- CdZn4S5 (R3m), (11-20) surface, 7.7 Å film: LDA ionisation energy 6.4 eV
- half-Heusler titanium cobalt antimonide (110) surface, 6.2-Å-thick slab: PET-OMat-S (machine-learned potential) specific surface energy 1.7 J m-2
- SnZrS4, isolated sheet: MS2 EA 6.2 eV
- Pb2Si3Ge5 (Imm2): GGA-PBEsol cell volume per atom 25 Å^3/atom
- ordered Zn0.5Hg0.5B2CSi (Pm): LDA computed E_gap 0.0 eV
- Mo2WC3 (P-6m2), Cr incorporated on the Mo sublattice (Cr_Mo), site fraction 1/8: r²SCAN substitutional energy 1.0 eV
- rubidium hexafluoroarsenate (11-20) surface (R-3), 11.7-Å-thick slab: HSE03 computed E_gap 7.0 eV
- AlInNSb (R3m), Se incorporated on the N sublattice (Se_N), doped with 14.3% selenium: GGA-PBEsol density of states within about 0.4 eV of the Fermi energy 0.229 states/eV per atom
- ordered NbW0.5Mo0.5Se4 (Pmm2), neutral missing Nb atom (v_Nb) (site 2 of 2), 24-atom supercell: PBE+D3(BJ) density of states within about 0.4 eV of the Fermi energy 0.596 states/eV per atom
- ordered Ge1.25Si0.75C (Pm), neutral Si-on-C antisite defect (Si_C) (site 3 of 4), 24-atom supercell: GFN1-xTB (tight binding) density of states within about 0.4 eV of the Fermi energy 0.077 states/eV per atom
- NiCo2Pt4Fe (P-4m2): GGA-PBE density of states within about 0.4 eV of the Fermi energy 1.089 states/eV per atom, near-E_F spin polarization -44.28 %, maximum spin magnetic moment on a single atom 2.927 μ_B, mixing energy relative to FePt4Ni3 and FePt4Co3 in the P-4m2 structure -1.829 meV per atom
- NaCl-type indium phosphide (001) surface, 10.9-Å-thick slab: GGA-PBEsol specific surface energy 0.5 J m-2; vs measured: InP (F-43m): surface energy = 0.86 J/m² (single crystal, (110) face, indentation bend fracture)
- NbVO4 (Pmma): r²SCAN (remark: doubtful: it includes the strain energy of another functional's geometry) E_f -2.7 eV per atom
- Mg14ZnAl (Amm2), neutral O interstitial, 32-atom cell: GGA-PBE density of states within about 0.4 eV of the Fermi energy 0.392 states/eV per atom
- Hf2TiCN2 (I4/mmm), (001) surface, 6.9 Å film: r2SCAN+SOC work function φ 2.2 eV
- rock salt zirconium nitride (001) surface (Fm-3m), 20.5-Å-thick slab: optB86b-vdW work function φ 2.5 eV; vs measured: ZrN (Fm-3m): work function = 3.9 eV
- Sn4Pd (110) surface (Ccce), 11.2-Å-thick slab: WC work function φ 4.0 eV
- NiTiGe2 (100) surface (Pmn2_1), 9.7-Å-thick slab: r²SCAN computed E_gap 0.0 eV
- zinc silicon nitride (R3m): HSE03 computed E_gap 1.7 eV
- ordered ZnGeAs1.5P0.5 (C2): PET-OMat-S (machine-learned potential) isotropic shear modulus μ (Hill approximation) 40.12 GPa, Young's modulus E in the Hill approximation 98.95 GPa, maximum zone-centre vibrational frequency of the computational cell 338.1 cm-1, mixing energy relative to ZnGeAs2 and ZnGeP2 in the I-42d structure 4.126 meV per atom, Voigt-Reuss-Hill Poisson ratio ν_VRH 0.233, longitudinal sound velocity v_l (polycrystalline) 4.872 km s⁻¹
- MoReS3Se (Pm): PBE+D3(BJ) lattice parameter a 5.534 Å, b 3.140 Å, c-axis length 6.363 Å, ρ 7.159 g/cm^3, nearest-neighbor distance averaged over all atoms 2.405 Å, β (conventional cell) 106.4 degrees
- ordered Ge0.25Si0.75 (100) surface (C2), H-passivated thin film, t = 13.5 Å: GGA-PBEsol (remark: doubtful) density of states within about 0.2 eV of the Fermi energy 0.034 states/eV per atom
- Al4GeO8 (C2/m): GGA-PBE computed E_gap 3.7 eV
- BiSbSTe2 (R3m), isolated sheet, layer count 2: PBE+D3(BJ) nearest-neighbor distance averaged over all atoms 2.963 Å, thickness t measured between outermost atomic centres 16.70 Å, avg. interlayer spacing 9.752 Å
- Ge7C (P-43m): r²SCAN density of states within about 0.4 eV of the Fermi energy 0.078 states/eV per atom, isotropic shear modulus μ (Hill approximation) 60.62 GPa, Young's modulus E in the Hill approximation 146.8 GPa, maximum zone-centre vibrational frequency of the computational cell 500.1 cm-1, enthalpy of mixing ΔH_mix with respect to pure Fd-3m carbon and Fd-3m germanium 305.9 meV per atom, Voigt-Reuss-Hill Poisson ratio ν_VRH 0.211
- indium bismuthide (001) surface (P4/nmm), 19.6-Å-thick slab: GGA-PBE work function φ 4.3 eV
- TcO2 (P21/c): GGA-PBEsol density of states within about 0.4 eV of the Fermi energy 0.512 states/eV per atom
- ZnGaScO4 (11-20) surface (R3m), 8.2-Å-thick slab: r²SCAN EA 3.0 eV
- ordered HgS0.8Se0.2 (100) surface (I-4m2), 8.4-Å-thick slab: WC computed E_gap 0.9 eV
- AlNiMnSi (F-43m): GGA-PBE cell volume per atom 11 Å^3/atom
- MoW2S6 (Cm): PBE+D3(BJ) computed E_gap 0.9 eV
- Si2CGe (R3m), neutral missing C atom (v_C), 28 atoms per supercell, pure elements as reference: rSCAN (remark: doubtful: it includes the strain energy of another functional's geometry) energy of formation -0.5 eV